Calculated properties

Task: estimate the r2SCAN result for a B_Ga center in luzonite Ga3AlAs4 [P-43m] (ordered phase of the alloy).
Answer: net atomic charge of B from Bader analysis, defect charge state 0 0.25 e

Task: estimate the r2SCAN+rVV10 result for B on Te's site in Bi3SbTe6 [R-3m] (an ordered alloy, on the 3a site with 6 Bi neighbours at a mean 3.26 Å).
Answer: net atomic charge of B from Bader analysis, defect charge state +5 -0.05 e and net atomic charge of B from Bader analysis, defect charge state -3 -0.88 e